Calculated properties

gaseous [Cu(Me-amd)]2, Me-amd: N,N'-dimethylacetamidinato by PBE0-D3(BJ) => d(Cu-N), centre to ligand 1.868 Å, q_IAO of the central Cu 0.53 e, Bader charge of the central Cu atom 0.53 e, spacing between the two central atoms 2.442 Å
H/Al(110) with 26.7 H atoms nm⁻² adsorbed on the originally clean surface, reaction 1/2 H2(g) → H(surface), 0.90 nm² cell by rev-vdW-DF2//r2SCAN+rVV10 (remark: r2SCAN+rVV10 missed its lab check; a rebuilt layer, which a real surface needn't reach) => mean reaction energy between zero coverage and this coverage -0.02 eV, mean energy change of the reaction on going from 17.8 nm⁻² to this coverage -0.09 eV
bcc Mo(001) / fcc Ir(001) junction, listed from the bottom up, matched at 10:13 surface cells, strained by up to 0.8%, each crystal's close-packed rows turned from the last one's by 15° by RPBE (remark: the same calculation in r2SCAN missed its lab check; an idealized interface) => Mo/Ir work of adhesion, Mo lower and Ir upper 4.35 J/m^2
dimerized Si(100)-(2×1) slab bearing one OH per dimer along one side of the row and one H per dimer along the other, reaction OH* + BuSH → SBu* + H2O (BuSH = butanethiol), 1.18 nm² cell by rev-vdW-DF2//r2SCAN+rVV10 (remark: not checked against measurements) => final-state energy with products adsorbed, relative to reactants at infinite separation -0.62 eV, ΔEr for non-interacting reactants going to non-interacting products -0.14 eV, annealed-surface reaction energy, separated reactants to separated products -0.25 eV, E_des of the gaseous product 0.48 eV